When Zn6CoMn (space group Fm-3m) is calculated with MS-B86bl, the magnetic moment is 0.45 μB/atom.
When SrCo3V4O12 (space group Im-3) (on the lattice of CaCo3V4O12) is calculated with BEEF-vdW, the magnetic moment is 0.41 μB/atom.